Computed values

Task: estimate the PBEsol result for orthorhombic Y3Ir (100) (space group Pnma, orthorhombic) (3.6 Å thin film).
Answer: vacuum work function 3.0 eV

Q: What does PBEsol give for tetragonal Rh2AgSi (110) (space group P4/mmm, tetragonal) (4.0 Å thin film)?
A: The vacuum work function is 4.9 eV.

Q: What does GAM give for trigonal Ti3MoRh2 (10-10) (space group P-3m1, trigonal) (11.3 Å thin film)?
A: The vacuum work function is 3.5 eV.

Q: What does PBEsol give for cubic TiRuCoGe (110) (space group F-43m, cubic) (4.2 Å thin film)?
A: The vacuum work function is 4.4 eV.

Q: What does r2SCAN give for tetragonal RuNbO4 (100) (space group P-421m, tetragonal) (7.2 Å thin film)?
A: The vacuum work function is 6.3 eV.

Task: estimate the HISS result for the (11-20) surface of Hf2S3 (space group R-3) (12.1 Å film).
Answer: vacuum work function 4.3 eV

Task: estimate the r2SCAN result for orthorhombic NbNiAs (001) (space group Pnma, orthorhombic) (10.8 Å thin film).
Answer: vacuum work function 4.0 eV

Q: What does HSE06 give for a substitutional Zr impurity at the Bi site in a sheet of Bi2Sb2S3Te3 (1/4 substitution) (remark: doubtful)?
A: The vacuum work function is 4.3 eV.

Task: estimate the HSE06 result for the (110) surface of YScRhPt (space group P4mm) (7.0 Å film).
Answer: vacuum work function 3.6 eV

Q: What does PBEsol give for monoclinic Pt3S2Se2Te2 (010) (space group Cm, monoclinic) (7.7 Å thin film)?
A: The vacuum work function is 5.1 eV.

Task: estimate the r2SCAN+rVV10 result for hexagonal V5Cr (10-10) (space group P63/mmc, hexagonal) (4.3 Å thin film).
Answer: vacuum work function 4.3 eV

Q: What does PBEsol give for monoclinic In2Al (001) (space group C2/c, monoclinic) (13.3 Å thin film)?
A: The vacuum work function is 4.0 eV.

Q: What does r2SCAN give for monoclinic Pt7Ag4 (001) (space group C2/m, monoclinic) (13.4 Å thin film)?
A: The vacuum work function is 5.4 eV.

Q: What does HSE06 give for a (110)-cut slab of HgSb2 (~10 Å thick, outermost Sb replaced by Bi) (remark: doubtful: this k-mesh is coarse for a metal)?
A: The vacuum work function is 4.1 eV.

Task: estimate the LDA result for monoclinic Sr4Cu2Al3 (010) (space group C2/m, monoclinic) (8.0 Å thin film).
Answer: vacuum work function 2.0 eV

Task: estimate the r2SCAN+SOC result for hexagonal Sc2SbSe (11-20) (space group P-6m2, hexagonal) (9.8 Å thin film).
Answer: vacuum work function 3.9 eV

Q: What does r2SCAN+rVV10 give for trigonal Ru3Ir2Co (10-10) (space group P-3m1, trigonal) (4.6 Å thin film)?
A: The vacuum work function is 4.9 eV.

Task: estimate the r2SCAN+SOC result for monoclinic SrLaGa2 (010) (space group P21/m, monoclinic) (4.3 Å thin film).
Answer: vacuum work function 2.4 eV

Q: What does vdW-DF3-opt2 give for the (100) surface of LaRhPdGa2 (space group P4/nmm) (6.5 Å film)?
A: The vacuum work function is 4.0 eV.

Q: What does optB88-vdW give for orthorhombic IrAgGe2 (100) (space group Pmn21, orthorhombic) (5.5 Å thin film)?
A: The vacuum work function is 4.4 eV.

Q: What does r2SCAN give for hexagonal Ag5Al (10-10) (space group P-62m, hexagonal) (4.3 Å thin film) (remark: doubtful)?
A: The vacuum work function is 4.1 eV.

Q: What does r2SCAN give for the (110) surface of TiNi2Sn (space group Fm-3m) (6.4 Å film)?
A: The vacuum work function is 4.4 eV.

Task: estimate the r2SCAN result for a (110)-cut slab of Ta3Ag2 (~7 Å thick, outermost Ag replaced by Cd).
Answer: vacuum work function 4.6 eV

Q: What does HSE06 give for a (110)-cut slab of TiCo2Si (~8 Å thick, outermost Co replaced by Ni) (remark: doubtful)?
A: The vacuum work function is 4.5 eV.

Task: estimate the PBEsol result for monoclinic TlFeSe2 (100) (space group C2/m, monoclinic) (5.1 Å thin film).
Answer: vacuum work function 4.1 eV

Q: What does HSE06 give for the (010) surface of Ti6Ir5 (space group Cmmm) (6.3 Å film)?
A: The vacuum work function is 4.5 eV.

Q: What does PBEsol give for the (110) surface of Ti2Ag5 (space group I4/mmm) (4.1 Å film)?
A: The vacuum work function is 4.2 eV.

Q: What does PBEsol give for the (11-20) surface of Sc4Pt2AgZn (space group R-3m) (9.3 Å film)?
A: The vacuum work function is 3.7 eV.

Task: estimate the PBEsol result for orthorhombic Zr5In3 (110) (space group Fmmm, orthorhombic) (12.7 Å thin film).
Answer: vacuum work function 4.2 eV

Task: estimate the r2SCAN+D3(BJ) result for monoclinic Ca2AgCu2 (010) (space group C2/c, monoclinic) (8.4 Å thin film).
Answer: vacuum work function 3.1 eV

Task: estimate the r2SCAN result for tetragonal Lu2Au2Sn (101) (space group P42/mnm, tetragonal) (10.5 Å thin film).
Answer: vacuum work function 3.8 eV

Q: What does PBEsol+SOC give for the (101) surface of CoIn2 (space group I4/mcm) (6.3 Å film)?
A: The vacuum work function is 4.4 eV.